DFT results

Calculations on ilmenite-type ZnGeO3 (R-3) with DFT (r2SCAN) yield a static permittivity of 14.1.